First-principles data

* Ga3Pt2RuSc3 (P-62m): PBEsol + spin-orbit coupling energy below which phonons contribute half of the electrical resistivity at 77 K 11 meV
* TiBe (Pm-3m): r2SCAN energy below which phonons contribute half of the electrical resistivity at 77 K 20 meV
* BiCa (P63/mmc): PBEsol + spin-orbit coupling energy below which phonons contribute half of the electrical resistivity at 77 K 9.1 meV
* hexagonal Laves phase Ir2Mg: PBEsol + spin-orbit coupling energy below which phonons contribute half of the electrical resistivity at 77 K 12 meV
* C3Nb2Ti2 (C2/m): r2SCAN energy below which phonons contribute half of the electrical resistivity at 77 K 22 meV
* SrGaSn (P63/mmc): PBEsol + spin-orbit coupling energy below which phonons contribute half of the electrical resistivity at 77 K 9.2 meV
* Ca6NOSn2 (Fm-3m): r2SCAN energy below which phonons contribute half of the electrical resistivity at 77 K 12 meV
* AlCu (P21/m): r2SCAN energy below which phonons contribute half of the electrical resistivity at 77 K 13 meV
* BaPtSb (P-6m2): PBEsol + spin-orbit coupling energy below which phonons contribute half of the electrical resistivity at 77 K 6.1 meV
* La3Ru (Pnma): r2SCAN energy below which phonons contribute half of the electrical resistivity at 77 K 6.3 meV
* PdPt2Sc4Zn (R-3m): r2SCAN energy below which phonons contribute half of the electrical resistivity at 77 K 6.2 meV
* BMgRh (P6222): r2SCAN energy below which phonons contribute half of the electrical resistivity at 77 K 14 meV
* TbPd2Sn (Fm-3m): r2SCAN energy below which phonons contribute half of the electrical resistivity at 77 K 3.0 meV
* SrGa2 (strontium digallide) (P6/mmm): r2SCAN energy below which phonons contribute half of the electrical resistivity at 77 K 12 meV
* L12 LaPb3: PBEsol + spin-orbit coupling energy below which phonons contribute half of the electrical resistivity at 77 K 7.1 meV
* Zr2Ni7 (C2/m): r2SCAN energy below which phonons contribute half of the electrical resistivity at 77 K 17 meV
* AuNb2Sn (I4/mmm): PBEsol + spin-orbit coupling energy below which phonons contribute half of the electrical resistivity at 77 K 13 meV
* o-MAX AlC2Mo2Ti: r2SCAN energy below which phonons contribute half of the electrical resistivity at 77 K 21 meV
* GeSc4Te3 (Cmmm): PBEsol + spin-orbit coupling energy below which phonons contribute half of the electrical resistivity at 77 K 12 meV
* As2Pt2SrY (P63/mmc): r2SCAN energy below which phonons contribute half of the electrical resistivity at 77 K 9.5 meV
* PdRh2Sn3Y3 (P-62m): r2SCAN energy below which phonons contribute half of the electrical resistivity at 77 K 10 meV
* Ti3P-type SiTa3: PBEsol energy below which phonons contribute half of the electrical resistivity at 77 K 13 meV
* PrPtSn (Pnma): r2SCAN energy below which phonons contribute half of the electrical resistivity at 77 K 8.8 meV
* PdSiSr (P213): r2SCAN energy below which phonons contribute half of the electrical resistivity at 77 K 11 meV